Ca2SnPbAsP (space group No. 99), biaxially strained by +2% in the (001) plane by r2SCAN => calculated band-gap energy 0.00 eV